With r2SCAN, we obtain for Zr substituting for Ni at the Σ5 (210)[001] symmetric tilt grain boundary in CsCl-type NiAl (uniaxial tensile strain along the GB normal at 0 K with fixed transverse dimensions, one zirconium atom per 0.37 nm² of GB, bicrystal of 88 sites, 5.7 Å wide at its narrowest, 14 Å between GBs, strain measured from the undoped bicrystal's length) (remark: a rearranged structure's, as it gave way in part first, so it may depend much on the loading steps) a distance between the Al-Ni neighbours that the load stretches most (at the highest stress) of 4.71 Å, a maximum cavity radius at peak stress, measured to the closest nucleus of 2.9 angstrom and a maximum relative lateral slip of neighbor atoms at the stress maximum of 2.2 angstrom.